First-principles data

HSE06, with r2SCAN's spin-orbit correction run on Na₃BiO₃ [I-43m] finished: calculated cell absorber Eg = 3.96 eV
HSE06 run on RbRh₅S₈ [C2/m] finished: net magnetization = 0.00 μ_B/atom
derived from DFT (r2SCAN) run on BaCd₂O₃ [Pmmn] finished: band gap of the r2SCAN starting point for G0W0 = 1.02 eV
HSE06 run on ZrSe₂Cl₂ [C2/m] finished: calculated minimum direct band gap = 1.76 eV, calculated electronic band gap Eg with SOC included = 1.68 eV